compound & symmetry & system & functional & remark & result \\
\hline
SiH2Cl2 adsorbed on a free monolayer of h-BN & - & coverage 0.74 per nm², intact & RPBE-D3//r²SCAN+rVV10 & not checked against measurements & E_ads (negative for stable adsorption) -0.30 eV \\
amorphous SiO2 with a surface OH concentration of 4.1 per nm² & - & reaction O-H* + (O)2SiHCl* → (O)3SiH* + HCl (later ligand exchange; following O-H* + SiHCl3 → O-SiHCl2* + HCl and then O-H* + O-SiHCl2* → (O)2SiHCl* + HCl; the grafted Si is bonded to two O of the surface), 1.45 nm² cell & r²SCAN+rVV10 & not checked against measurements; one patch of a glass that a learned potential made & reaction energy to infinitely separated products (best site among those sampled) 1.16 eV \\
gaseous CrCl4⁺ & - & cation of: chromium tetrachloride & ωB97M-V//ωB97X-D3(BJ) & - & multiplicity of the electronic ground state 2 \\
Ru2Si & Pnma, orthorhombic & native Ru interstitial (Ru_i) & GGA-PBEsol & not checked against measurements; its lowest form is Ru on Si's site plus Si interstitial & defect formation energy (effective), E_f^eff, for the on-stoichiometry crystal at 300 °C 3.64 eV; association energy (positive means attraction) for Ru on Si's site and Si interstitial 0.53 eV \\